Computed values

Y5Ir2 (C2/c) | DFT-r2SCAN | q_Bader(Ir) -3.18 e